tetragonal ordered CsCaSb0.25P0.25As0.5 [I4mm, #107] by optPBE-vdW -> ΔE_mix vs. P4mm Cs2Ca2PAs and P4mm Cs2Ca2SbAs 1.818 meV atom⁻¹